We ran SevenNet-l3i5 (machine-learned potential) on VNb4N5 (space group I4/m, #87) and found that its shear modulus (Hill average) is 79.15 GPa, its Young's modulus (Hill average) is 217.9 GPa, its elastic constant C11 is 452.5 GPa, its elastic constant C12 is 258.5 GPa, its elastic constant C13 is 175.5 GPa and its elastic constant C33 is 516.5 GPa.